Compound	Space group	Method	Elastic stiffness C11 [GPa]	Elastic stiffness C12 [GPa]	Elastic stiffness C13 [GPa]	Elastic stiffness C33 [GPa]	Elastic stiffness C44 [GPa]
La3CuGeS7	P63	DFT-r2SCAN	114	37.9	45.9	93.8	34.7